Calculated properties

Q: What does PBEsol ΔSCF on r2SCAN+rVV10 geometries give for a C atom (in C7H12NZr; bonded to H, 2 C and Zr; one of 5 alike) of the adsorbed product of the step O-Zr(C5H5)(NMe2)2* → O-ZrH(C5H5)(NMe2)* + MeN=CH2 (earlier: ZrCp(NMe2)3 binds at O-H and loses NMe2 as HNMe2) on hydroxylated monoclinic ZrO2(-111), with 4.5 bridging OH per nm² (coverage 0.75 per nm²) (remark: its lab check passed, but had no case like this; the product may have lower forms)?
A: The binding energy Eb of the carbon 1s level with respect to the vacuum level of the surface without adsorbates (calibrated to one measured line) is 289.33 eV.

Task: estimate the HSE06 ΔSCF on r2SCAN+rVV10 geometries result for a C atom (in C6H18N3Ti; bonded to 3 H and N; C-N 1.44 Å; one of 5 alike) of the adsorbed product of the step Ti(NMe2)4 → Ti(NMe2)3* + NMe2* on clean Si(100)-p(2×2) with buckled dimers (at a coverage of 0.85/nm²) (remark: its lab check passed, but had no case like this; the product may have lower forms).
Answer: binding energy Eb of the carbon 1s level with respect to the vacuum level of the surface without adsorbates (calibrated to one measured line) 291.07 eV

Task: estimate the PBEsol ΔSCF on r2SCAN+rVV10 geometries result for a C atom (in CH3; bonded to 3 H, and to Pt of the surface) of reacted SiMe3(NHSiMe3) (split into C5H16NSi2 (on Pt) and CH3 (on Pt)) on clean Pt(111) surface (at a coverage of 0.94/nm²) (remark: its lab check passed, but had no case like this; other products may be lower).
Answer: C 1s core-level binding energy relative to EF (calibrated against one experimental peak) 283.31 eV

Q: What does PBEsol ΔSCF on r2SCAN+rVV10 geometries give for a C atom (in C5H5MgO3; bonded to H, O and 2 C; one of 2 alike) of the adsorbed product of the step O-Mg(C5H5)* + O3 → O-Mg(C5H5O3)* (earlier: MgCp2 binds at O-H and loses Cp as CpH) on α-cristobalite SiO2 (101) with silanol number αOH = 4.9 nm⁻² (single silanols) (at a coverage of 0.61/nm²) (remark: its lab check passed, but had no case like this; the product may have lower forms)?
A: The binding energy Eb of the carbon 1s level with respect to the vacuum level of the surface without adsorbates (calibrated to one measured line) is 291.39 eV.

Q: What does r2SCAN ΔSCF on r2SCAN+rVV10 geometries give for a C atom (in C6H14N; bonded to H, N and 2 C; one of 2 alike) of the adsorbed product of the step SiH3(NiPr2) → SiH3* + NiPr2* on pristine rutile TiO2(110) (at a coverage of 0.87/nm²) (remark: its lab check passed, but had no case like this; the product may have lower forms)?
A: The binding energy Eb of the carbon 1s level with respect to the vacuum level of the surface without adsorbates (calibrated to one measured line) is 291.21 eV.

Task: estimate the PBEsol ΔSCF on r2SCAN+rVV10 geometries result for a C atom (in a molecule with no bond to the surface; bonded to 3 H and Si; one of 3 alike) of intact adsorbed SiMe3(NEt2) on hydroxylated α-Al2O3(0001), with 15.3 bridging OH per nm² (coverage 0.73 per nm²) (remark: its lab check passed, but had no case like this).
Answer: binding energy Eb of the carbon 1s level with respect to the vacuum level of the surface without adsorbates (calibrated to one measured line) 288.99 eV

Task: estimate the r2SCAN ΔSCF on r2SCAN+rVV10 geometries result for a C atom (bonded to 2 C and F, and to W of the surface; one of 2 alike) of intact adsorbed hexafluorobutadiene on clean W(110) surface (at a coverage of 0.88/nm²) (remark: its lab check passed, but had no case like this; at best metastable, as a reacted form is lower).
Answer: C 1s core-level binding energy relative to EF (calibrated against one experimental peak) 285.89 eV

Task: estimate the PBEsol ΔSCF on r2SCAN+rVV10 geometries result for a C atom (in C8H10O2Ru; bonded to 3 C and Ru; one of 2 alike) of the adsorbed product of the step Ru(dmbd)(CO)3 → Ru(dmbd)(CO)2* + CO (dmbd = 2,3-dimethylbutadiene) on HfO2(-111) (monoclinic, hydroxylated, 2.3 terminal OH nm⁻² + 2.3 bridging OH nm⁻²) (at a coverage of 0.76/nm²) (remark: its lab check passed, but had no case like this; the product may have lower forms).
Answer: binding energy Eb of the carbon 1s level with respect to the vacuum level of the surface without adsorbates (calibrated to one measured line) 290.02 eV

Q: What does r2SCAN ΔSCF on r2SCAN+rVV10 geometries give for a C atom (in C3H9Si; bonded to 3 H and Si; one of 3 alike) of reacted SiMe3Cl (split into C3H10OSi (with OH from the slab, with no bond to the surface) and Cl (on Ga)) on (10-10)-oriented GaN whose outermost Ga atoms each carry one OH and whose outermost N atoms each carry one H (at a coverage of 1.01/nm²) (remark: its lab check passed, but had no case like this; other products may be lower)?
A: The binding energy Eb of the carbon 1s level with respect to the vacuum level of the surface without adsorbates (calibrated to one measured line) is 288.77 eV.

Q: What does RPBE ΔSCF on r2SCAN+rVV10 geometries give for a C atom (bonded to 3 H and N; C-N 1.45 Å; one of 8 alike) of intact adsorbed Ta(NMe2)5 on NiSi(010) (clean surface, Pnma indexing, b = shortest axis) (at a coverage of 0.44/nm²) (remark: its lab check passed, but had no case like this; the thin slab distorts; the surface is metastable, as it has a lower form; at best metastable, as a reacted form is lower; the hole is probably overscreened in this small cell; a charge-transfer final state, so the main line may lie higher)?
A: The C 1s core-level binding energy relative to EF (calibrated against one experimental peak) is 286.77 eV.